{"compound": "AlInS8W2", "space_group": "Cm", "method": "PET-OMAD-S (machine-learned potential)", "frequency of the lowest Γ-point optical mode (negative values denote imaginary frequencies) [cm-1]": 56.89}
{"compound": "CuInIrZr", "space_group": "F-43m", "method": "vdW-DF-C09", "frequency of the lowest Γ-point optical mode (negative values denote imaginary frequencies) [cm-1]": 98.74}